Calculations on cadmium on a ruthenium site at a coherent twin boundary (CTB) on (10-11) in Ru (#194) with r2SCAN meta-GGA yield a q_Bader(Cd), tighter site in the fault plane of 0.20 e, a first-neighbour distance of Cd at the tighter site in the fault plane of 2.625 angstrom, a net atomic charge of Cd from Bader analysis, far from the fault of 0.26 e, a nearest-neighbor distance of Cd far from the fault of 2.716 angstrom and a relaxation volume far from the fault of 5.0 Å³. Calculations on tetrakis(ethylmethylamido)hafnium adsorbed on a full inhibitor layer of butylphosphonic acid (bound by BuPO3H2 + OH* → PC4H10O3* + H2O; 3.4 per nm²) on amorphous SiO2 with 4.1×10¹⁴ OH/cm² (1.45 nm² surface unit cell, gas-phase pressure of 10 Pa) with transition-state theory on optB88-vdW//r²SCAN+rVV10 (remark: not checked against measurements; one patch of a glass that a learned potential made; the slab has a lower form; with estimated vibrations) yield a log₁₀ of the equilibrium fractional surface coverage of the undissociated molecule at 250 °C, reactions excluded of -4.2. Calculations on a Mg_Si center in diamond cubic Si (#227) (charge -1, spin 1/2, about C3v symmetry, nucleus: Si with 4 Si at 2.35 to 2.36 Å, 3.65 Å from the atom with the most spin, mean of 3 alike) with r²SCAN on HSE06 geometries yield a N↑ − N↓ in the atom's Voronoi cell of 0.035 electrons. With ωB97M-V//PBE0-D3(BJ), we obtain for the gas-phase reaction InH3(AsH3) → InH3 + AsH3 (remark: this method missed its lab check) a bond dissociation enthalpy at 298 K of 30.4 kJ/mol, a ΔrG (298 K, 1 bar) of -3 kJ/mol, a ΔrG (500 K, 1 bar) of -27 kJ/mol and a ΔrG (700 K, 1 bar) of -49 kJ/mol. With r2SCAN meta-GGA, we obtain for grain-boundary diffusion of Al along the Σ11 (113)[1-10] symmetric tilt boundary of fcc Cu (remark: this method missed its lab check) an energy of the segregated solute minus that at its most stable site in bulk Cu of -0.09 eV. Calculations on gaseous SnF4(C2H4) (name: (ethylene)tetrafluorotin) with ωB97M-V//ωB97X-D3(BJ) yield a carbon 2p content of the orbital containing the added electron in the relaxed negative ion of 77 %, a fluorine 2p content of the orbital containing the added electron in the relaxed negative ion of 7 %, a tin 5s content of the orbital containing the added electron in the relaxed negative ion of 7 % and a r_rms (added-electron orbital, anion at its optimized geometry) of 1.8 angstrom. With r²SCAN molecular dynamics, we obtain for the Si primary knock-on atom (PKA) in ordered Si0.5Ge0.5 (#216) (10.9 eV transferred to an atom coordinated to 4 Ge, single event, 144 atoms per cell, 0 K, initial momentum along [0.34 0.92 -1], 49° off the direction to a bonded atom, Si lying 3.8 Å downrange at a lateral offset of 1.0 Å) an excess potential energy over the defect-free crystal at t = 3.92 fs of 0.62 eV, an excess potential energy over the defect-free crystal at t = 5.26 fs of 1.05 eV, an excess potential energy over the defect-free crystal at t = 8.03 fs of 2.06 eV, an excess potential energy over the defect-free crystal at t = 10.97 fs of 3.05 eV, an excess potential energy over the defect-free crystal at t = 17.36 fs of 3.81 eV and an excess potential energy over the defect-free crystal at t = 25.86 fs of 4.39 eV. With r²SCAN+rVV10, we obtain for a B atom (in BH3; bonded to 3 H, and to O and Mo of the surface) of reacted B2H6 (split into B2H5 (on Mo and O) and H (on Mo)) on O-covered Mo(110) (0.50 ML, threefold sites, 2×1) (coverage 0.89 × 10¹⁴ cm⁻²) (remark: other products may be lower) a min. B-H bond distance of 1.19 angstrom, a largest bonded B–H distance of 1.31 angstrom, a r(B_ads–O_surf) of 1.44 angstrom, a r(B_ads–Mo_surf) of 2.59 angstrom and a vertical offset Δz from the highest non-H atom of the pre-adsorption surface of 1.3 angstrom. With rev-vdW-DF2//r²SCAN+rVV10, we obtain for the reaction HfCl4 → HfCl3* + Cl* at a full inhibitor layer of (dimethylamino)trimethylsilane (bound by SiMe3(NMe2) + H* → SiC3H9* + C2H7N; 2.8 per nm²), less one molecule per cell, on Cu2O(100) with 5.6 bridging OH per nm² (a model of copper's native oxide) (1.43 nm² cell) (remark: not checked against measurements) an E(adsorbed products) − E(separated reactants) of -1.47 eV. With r²SCAN with semicore states, we obtain for an O atom (bonded to 3 Ga at 1.85 to 1.95 Å) in amorphous mixed oxide of indium, gallium and zinc in the atomic proportions 2:3:1 (undefected host, quenched structure no. 1) (remark: such values missed their lab check; a learned potential made the glass) a C_Q(¹⁷O) of 5.81 MHz. With LAK on r²SCAN geometries, we obtain for an O atom (neighbours Ga at 1.83 Å (which has 3 O), Ga at 1.87 Å (4 O), Zn at 1.99 Å (4 O); 2.79 Å from the defect) at an O vacancy (charge +1; the missing O was bonded to 3 Ga; nearest metals Ga at 1.7 Å, Ga at 1.7 Å, Zn at 3.1 Å, Ga at 3.3 Å and Zn at 3.3 Å) in amorphous mixed oxide of indium, gallium and zinc in the atomic proportions 1:3:2 (remark: a learned potential made the glass; this form is never the stable one in HSE06) a Ns↑ − Ns↓ in the atom's PAW sphere of 0.004 electrons and a p spin population ρp inside the atom's PAW sphere of 0.054 electrons. With transition-state theory on rev-vdW-DF2//r²SCAN+rVV10, we obtain for the reaction [C4H9S]* + MoCl5 → Cl* + [C4H9S]MoCl4 at a full inhibitor layer of butanethiol (bound by BuSH + OH* → C4H9S* + H2O; 4.1 per nm²) on amorphous WO3 with 4.1 OH/nm² (model of the native oxide on W) (1.46 nm² surface unit cell, gas-phase pressure of 10 Pa) (remark: not checked against measurements; a lower path may exist; an unconfirmed saddle; one patch of a glass that a learned potential made; with estimated vibrations) an Arrhenius activation energy at 400 °C, relative to the adsorbed state of 1.01 eV, a base-10 logarithm of the unimolecular rate constant from the adsorbed state in s⁻¹ at 400 °C of 4.9 and a log10 of the reactive sticking coefficient at 400 °C of -8.6.